- corundum (aluminium oxide), Hf on the Al site complexed with Hf on the Al site, charge -1, spin 1/2, about Ci symmetry, nucleus: Al with 6 O at 1.83 to 1.99 Å, 3.23 Å from the atom with the most spin, mean of 2 alike: PBEsol on HSE06 geometries (remark: the isotropic part lacks core polarization) isotropic ²⁷Al hyperfine coupling a 26.2 MHz, axial ²⁷Al hyperfine coupling b (A∥ = a + 2b) 0.48 MHz
- wurtzite aluminum nitride (space group P6₃mc, #186), Sc on the Al site complexed with an Al vacancy, charge -1, spin 1, about Cs symmetry, nucleus: Al with 4 N at 1.87 to 1.90 Å, 1.87 Å from the atom with the most spin, mean of 2 alike: DD-PBE0 on HSE06 geometries (remark: the isotropic part lacks core polarization) isotropic ²⁷Al hyperfine coupling a -14.1 MHz, axial ²⁷Al hyperfine coupling b (A∥ = a + 2b) 0.57 MHz